Calculated properties

La2MgScNi4Ga4 (C2/m, No. 12); LDA; density of electronic states g(E) within roughly 0.4 eV on either side of the Fermi level 0.751 states/eV per atom
Cu10SnGe (C2/m, No. 12), at 3 GPa; HISS; density of electronic states g(E) within roughly 0.4 eV on either side of the Fermi level 0.201 states/eV per atom